Computed values

## ordered Ge<sub>0.5</sub>Sn<sub>0.5</sub>SSe, two-dimensional (2D) nanosheet, -2.4% biaxial strain in its plane
PET-OMAD-S (machine-learned potential) results
lowest ω<sub>opt</sub>(Γ) (< 0 if imaginary): 75.24 1/cm

## SrMgH<sub>4</sub> (Cmc2<sub>1</sub>)
PBE results
lowest ω<sub>opt</sub>(Γ) (< 0 if imaginary): 81.31 1/cm
average high-frequency dielectric constant: 4.122

## ZnHfP<sub>2</sub> (R3m)
PET-MAD-S 1.6 (machine-learned potential) results
lowest ω<sub>opt</sub>(Γ) (< 0 if imaginary): 49.75 1/cm

## HfGeSiSe<sub>6</sub> (P2)
MACE-MPA-0 (machine-learned potential) results
lowest ω<sub>opt</sub>(Γ) (< 0 if imaginary): -47.32 1/cm